First-principles data

When Ag_1 on Cu(110) is calculated with transition-state theory on PBEsol with r2SCAN+rVV10's prefactor (remark: the same calculation in r2SCAN+rVV10 missed its lab check on barriers; the prefactor is assumed, and may be tenfold off), the exchange rate per path with a surface atom at 25 °C is 48000 s⁻¹, the exchange rate per path with a surface atom at 100 °C is 1.6e+06 s⁻¹, the exchange rate per path with a surface atom at 250 °C is 8.4e+07 s⁻¹ and the exchange rate per path with a surface atom at 400 °C is 7.6e+08 s⁻¹.